Calculated properties

Zr2Ni4InAl (space group P-3m1, No. 164)
functional: DFT-r2SCAN
electron occupation of the 4d subshell per zirconium atom: 3.1
barycentre of the filled part of the Zr 4d band referenced to the Fermi energy: -2.32 eV
electron occupation of the 3d subshell per nickel atom: 8.8
barycentre of the filled part of the Ni 3d band referenced to the Fermi energy: -1.97 eV
electron occupation of the 5s subshell per indium atom: 1.2
barycentre of the filled part of the In 5s band referenced to the Fermi energy: -6.53 eV

HfZr2Pd5 (space group Pbam, No. 55)
functional: DFT-r2SCAN
electron occupation of the 5d subshell per hafnium atom: 2.8
barycentre of the filled part of the Hf 5d band referenced to the Fermi energy: -2.91 eV
electron occupation of the 4d subshell per zirconium atom: 2.9
barycentre of the filled part of the Zr 4d band referenced to the Fermi energy: -2.82 eV
electron occupation of the 4d subshell per palladium atom: 9.2
barycentre of the filled part of the Pd 4d band referenced to the Fermi energy: -3.77 eV

Sr2ThHfP4 (space group P2/m, No. 10)
functional: r²SCAN+rVV10
electron occupation of the 6d subshell per thorium atom: 2.5
electron occupation of the 5f subshell per thorium atom: 0.6
barycentre of the filled part of the Th 5f band referenced to the Fermi energy: -1.38 eV
electron occupation of the 5d subshell per hafnium atom: 2.6
electron occupation of the 3p subshell per phosphorus atom: 4.2
barycentre of the filled part of the P 3p band referenced to the Fermi energy: -2.02 eV

Ca2Ga3Al4Ge (space group P-4m2, No. 115)
functional: DFT-r2SCAN
electron occupation of the 4s subshell per gallium atom: 1.1
barycentre of the filled part of the Ga 4s band referenced to the Fermi energy: -6.99 eV
electron occupation of the 4p subshell per gallium atom: 2.6
barycentre of the filled part of the Ga 4p band referenced to the Fermi energy: -3.28 eV
electron occupation of the 3p subshell per aluminum atom: 2.2
barycentre of the filled part of the Al 3p band referenced to the Fermi energy: -4.08 eV

Y3Cu2In (space group P4/mmm, No. 123)
functional: DFT-r2SCAN
electron occupation of the 4d subshell per yttrium atom: 2.2
barycentre of the filled part of the Y 4d band referenced to the Fermi energy: -1.99 eV
electron occupation of the 3d subshell per copper atom: 9.7
barycentre of the filled part of the Cu 3d band referenced to the Fermi energy: -3.18 eV
electron occupation of the 5s subshell per indium atom: 1.1
barycentre of the filled part of the In 5s band referenced to the Fermi energy: -5.81 eV

Tc3Pd (space group P63/mmc, No. 194)
functional: DFT-r2SCAN
electron occupation of the 4d subshell per technetium atom: 6.0
barycentre of the filled part of the Tc 4d band referenced to the Fermi energy: -3.05 eV
electron occupation of the 4d subshell per palladium atom: 9.1
barycentre of the filled part of the Pd 4d band referenced to the Fermi energy: -4.20 eV

C10H16N6S (space group P-1, No. 2)
functional: r²SCAN+rVV10
electron occupation of the 2p subshell per carbon atom: 2.6
occupied C 2p band center relative to the valence band maximum: -5.78 eV
electron occupation of the 1s subshell per hydrogen atom: 0.6
occupied H 1s band center relative to the valence band maximum: -5.79 eV
electron occupation of the 2p subshell per nitrogen atom: 3.4
occupied N 2p band center relative to the valence band maximum: -4.96 eV

Rb4HfO4 (space group P-1, No. 2)
functional: DFT-r2SCAN
electron occupation of the 4p subshell per rubidium atom: 6.0
occupied Rb 4p band center relative to the valence band maximum: -9.89 eV
electron occupation of the 5d subshell per hafnium atom: 2.0
occupied Hf 5d band center relative to the valence band maximum: -1.46 eV
electron occupation of the 2p subshell per oxygen atom: 5.2
occupied O 2p band center relative to the valence band maximum: -0.87 eV

Ca2AlTiSi2O9F (space group P1, No. 1)
functional: DFT-r2SCAN
electron occupation of the 3p subshell per aluminum atom: 0.6
occupied Al 3p band center relative to the valence band maximum: -4.18 eV
electron occupation of the 3d subshell per titanium atom: 2.0
occupied Ti 3d band center relative to the valence band maximum: -3.15 eV
electron occupation of the 3p subshell per silicon atom: 0.9
occupied Si 3p band center relative to the valence band maximum: -3.82 eV

Y6Au2TeSe3 (space group C2/m, No. 12)
functional: r²SCAN+rVV10
electron occupation of the 4d subshell per yttrium atom: 2.1
barycentre of the filled part of the Y 4d band referenced to the Fermi energy: -2.98 eV
electron occupation of the 5d subshell per gold atom: 9.5
barycentre of the filled part of the Au 5d band referenced to the Fermi energy: -5.10 eV
electron occupation of the 5s subshell per tellurium atom: 1.6
barycentre of the filled part of the Te 5s band referenced to the Fermi energy: -12.72 eV

Na3PaU2Te6 (space group C2/m, No. 12)
functional: r²SCAN+rVV10
electron occupation of the 5s subshell per tellurium atom: 1.7
barycentre of the filled part of the Te 5s band referenced to the Fermi energy: -11.64 eV
electron occupation of the 5p subshell per tellurium atom: 4.6
barycentre of the filled part of the Te 5p band referenced to the Fermi energy: -3.27 eV

Ba2NiBi5 (space group I4mm, No. 107)
functional: r²SCAN+rVV10
electron occupation of the 6p subshell per bismuth atom: 3.6
barycentre of the filled part of the Bi 6p band referenced to the Fermi energy: -2.38 eV

Ni2Pd3Cu4 (space group C2/m, No. 12)
functional: DFT-r2SCAN
electron occupation of the 3d subshell per nickel atom: 8.8
barycentre of the filled part of the Ni 3d band referenced to the Fermi energy: -1.64 eV
electron occupation of the 4d subshell per palladium atom: 9.4
barycentre of the filled part of the Pd 4d band referenced to the Fermi energy: -3.07 eV
electron occupation of the 3d subshell per copper atom: 9.8
barycentre of the filled part of the Cu 3d band referenced to the Fermi energy: -2.53 eV

Ca3Ir(CN)3 (space group P63/m, No. 176)
functional: DFT-r2SCAN
electron occupation of the 5d subshell per iridium atom: 7.8
occupied Ir 5d band center relative to the valence band maximum: -3.57 eV
electron occupation of the 2p subshell per carbon atom: 2.9
occupied C 2p band center relative to the valence band maximum: -6.03 eV
electron occupation of the 2p subshell per nitrogen atom: 4.0
occupied N 2p band center relative to the valence band maximum: -5.19 eV

Pt6Si5 (space group P21/m, No. 11)
functional: DFT-r2SCAN
electron occupation of the 5d subshell per platinum atom: 9.0
barycentre of the filled part of the Pt 5d band referenced to the Fermi energy: -4.53 eV
electron occupation of the 3p subshell per silicon atom: 2.7
barycentre of the filled part of the Si 3p band referenced to the Fermi energy: -4.95 eV

LaNiRhGe2 (space group P4/nmm, No. 129)
functional: DFT-r2SCAN
electron occupation of the 5d subshell per lanthanum atom: 2.2
barycentre of the filled part of the La 5d band referenced to the Fermi energy: -2.91 eV
electron occupation of the 4f subshell per lanthanum atom: 0.2
barycentre of the filled part of the La 4f band referenced to the Fermi energy: -1.98 eV
electron occupation of the 3d subshell per nickel atom: 8.9
barycentre of the filled part of the Ni 3d band referenced to the Fermi energy: -2.09 eV

NaBaNdGe3O9 (space group P212121, No. 19)
functional: DFT-r2SCAN
electron occupation of the 4p subshell per germanium atom: 1.0
occupied Ge 4p band center relative to the valence band maximum: -3.46 eV
electron occupation of the 2p subshell per oxygen atom: 5.0
occupied O 2p band center relative to the valence band maximum: -1.70 eV

CaBiCrO5 (space group P21/c)
functional: r²SCAN+U
electron occupation of the 6s subshell per bismuth atom: 1.7
occupied Bi 6s band center relative to the valence band maximum: -9.38 eV
electron occupation of the 6p subshell per bismuth atom: 1.3
occupied Bi 6p band center relative to the valence band maximum: -4.73 eV
electron occupation of the 3d subshell per chromium atom: 3.9
occupied Cr 3d band center relative to the valence band maximum: -4.85 eV

Lu5Y3O12 (space group I212121)
functional: DFT-r2SCAN
electron occupation of the 5d subshell per lutetium atom: 1.2
occupied Lu 5d band center relative to the valence band maximum: -2.38 eV
electron occupation of the 4f subshell per lutetium atom: 14
occupied Lu 4f band center relative to the valence band maximum: -1.52 eV
electron occupation of the 4d subshell per yttrium atom: 1.2
occupied Y 4d band center relative to the valence band maximum: -2.40 eV

CaCu3O4 (space group Pm-3n, No. 223)
functional: DFT-r2SCAN
electron occupation of the 3d subshell per copper atom: 9.3
occupied Cu 3d band center relative to the valence band maximum: -3.18 eV
electron occupation of the 2p subshell per oxygen atom: 5.2
occupied O 2p band center relative to the valence band maximum: -3.98 eV

Eu2Ge2Se5 (space group P21/c)
functional: r²SCAN+rVV10
electron occupation of the 4p subshell per selenium atom: 4.5
occupied Se 4p band center relative to the valence band maximum: -3.58 eV

LaAg2In3 (space group C2/m, No. 12)
functional: DFT-r2SCAN
electron occupation of the 5d subshell per lanthanum atom: 2.2
barycentre of the filled part of the La 5d band referenced to the Fermi energy: -2.12 eV
electron occupation of the 4f subshell per lanthanum atom: 0.1
barycentre of the filled part of the La 4f band referenced to the Fermi energy: -1.45 eV
electron occupation of the 4d subshell per silver atom: 9.7
barycentre of the filled part of the Ag 4d band referenced to the Fermi energy: -5.17 eV

TaNbGe (space group Pnma)
functional: DFT-r2SCAN
electron occupation of the 4p subshell per germanium atom: 2.9
barycentre of the filled part of the Ge 4p band referenced to the Fermi energy: -3.93 eV

Mg4Ag3Sn (space group R-3m, No. 166)
functional: DFT-r2SCAN
electron occupation of the 4d subshell per silver atom: 9.9
barycentre of the filled part of the Ag 4d band referenced to the Fermi energy: -5.46 eV
electron occupation of the 5s subshell per tin atom: 1.8
barycentre of the filled part of the Sn 5s band referenced to the Fermi energy: -7.69 eV
electron occupation of the 5p subshell per tin atom: 4.1
barycentre of the filled part of the Sn 5p band referenced to the Fermi energy: -3.01 eV

RbNiRhCl6 (space group P312, No. 149)
functional: r²SCAN+U+rVV10
electron occupation of the 4p subshell per rubidium atom: 6.0
occupied Rb 4p band center relative to the valence band maximum: -9.56 eV
electron occupation of the 3d subshell per nickel atom: 8.3
occupied Ni 3d band center relative to the valence band maximum: -3.47 eV
electron occupation of the 4d subshell per rhodium atom: 7.6
occupied Rh 4d band center relative to the valence band maximum: -1.98 eV

Sc6As3P2Se (space group C2/m, No. 12)
functional: DFT-r2SCAN
electron occupation of the 3p subshell per phosphorus atom: 4.1
barycentre of the filled part of the P 3p band referenced to the Fermi energy: -3.14 eV
electron occupation of the 4p subshell per selenium atom: 4.8
barycentre of the filled part of the Se 4p band referenced to the Fermi energy: -4.68 eV

TiTaSe4 (space group P2/m, No. 10)
functional: r²SCAN+rVV10
electron occupation of the 3d subshell per titanium atom: 2.7
barycentre of the filled part of the Ti 3d band referenced to the Fermi energy: -3.00 eV
electron occupation of the 5d subshell per tantalum atom: 3.8
electron occupation of the 4p subshell per selenium atom: 4.4
barycentre of the filled part of the Se 4p band referenced to the Fermi energy: -3.44 eV

CuC10N2H6I4Br2 (space group P-1, No. 2)
functional: r²SCAN+rVV10
electron occupation of the 3d subshell per copper atom: 9.4
occupied Cu 3d band center relative to the valence band maximum: -2.55 eV
electron occupation of the 2p subshell per carbon atom: 2.7
occupied C 2p band center relative to the valence band maximum: -5.47 eV
electron occupation of the 2p subshell per nitrogen atom: 3.4
occupied N 2p band center relative to the valence band maximum: -5.60 eV

Cr3Ti4(PO4)6 (space group P-1, No. 2)
functional: r²SCAN+U
electron occupation of the 3d subshell per chromium atom: 4.4
occupied Cr 3d band center relative to the valence band maximum: -1.53 eV
electron occupation of the 3d subshell per titanium atom: 2.1
occupied Ti 3d band center relative to the valence band maximum: -3.47 eV
electron occupation of the 3p subshell per phosphorus atom: 1.0
occupied P 3p band center relative to the valence band maximum: -7.66 eV

C6H6CuN2O4 (space group C2/c, No. 15)
functional: r²SCAN+rVV10
electron occupation of the 3d subshell per copper atom: 9.2
occupied Cu 3d band center relative to the valence band maximum: -2.11 eV
electron occupation of the 2p subshell per carbon atom: 2.3
occupied C 2p band center relative to the valence band maximum: -6.07 eV
electron occupation of the 2p subshell per oxygen atom: 4.8
occupied O 2p band center relative to the valence band maximum: -3.74 eV

HfFeCoSn (space group F-43m, No. 216)
functional: DFT-r2SCAN
electron occupation of the 5s subshell per tin atom: 1.3
barycentre of the filled part of the Sn 5s band referenced to the Fermi energy: -8.90 eV
electron occupation of the 5p subshell per tin atom: 3.1
barycentre of the filled part of the Sn 5p band referenced to the Fermi energy: -4.05 eV

Sc2NiIr5B2 (space group P4/mbm)
functional: DFT-r2SCAN
electron occupation of the 3d subshell per scandium atom: 1.8
barycentre of the filled part of the Sc 3d band referenced to the Fermi energy: -3.17 eV
electron occupation of the 3d subshell per nickel atom: 8.6
barycentre of the filled part of the Ni 3d band referenced to the Fermi energy: -2.15 eV
electron occupation of the 5d subshell per iridium atom: 7.9
barycentre of the filled part of the Ir 5d band referenced to the Fermi energy: -3.64 eV